DFT results

Crystal  Space group  System  Theory  Remark  Result
rhombohedral Mg2Mn2S3Se  R3m, No. 160  on the lattice of Mg2Cd2S3Se  HSE06  -  calculated bandgap energy 2.12 eV
trigonal Ag2CuAu3  P3m1, No. 156  -  r2SCAN  -  density of electronic states g(E) within roughly 0.2 eV on either side of the Fermi level 0.284 states/eV per atom
MnWB  P4/mbm  -  PBEsol+SOC  doubtful  maximum atom-resolved spin moment 0.921 μB
rhombohedral Nb  R-3m, No. 166  -  PBEsol+DMFT  -  highest long-lived on-site d-electron moment in the paramagnetic (PM) phase 0.159 μB; maximum short-time (τ = 0) d-shell moment 1.749 μB; quasiparticle mass renormalisation 1.129
BaAl2GeO6  R-3  -  MACE-MPA-0+D3(BJ) (machine-learned potential)  -  Hill-averaged shear modulus GH 47.66 GPa; E_VRH 126.3 GPa; second-order elastic constant C11 287.4 GPa; second-order elastic constant C12 95.49 GPa; second-order elastic constant C13 41.81 GPa; second-order elastic constant C33 187.4 GPa
monoclinic RhMnNi2Se8  C2/m, No. 12  at 4 GPa  vdW-DF2  not the ground state  net spin moment 0.20 μB/atom
LaCo2P  Cmmm  spins ferromagnetic  PBEsol  -  V/N 15.5 Å^3/atom
monoclinic Sr2Ca4SeTe5  C2/m, No. 12  +2% uniaxial strain along [010]  HSE12s  -  calculated smallest direct gap 2.903 eV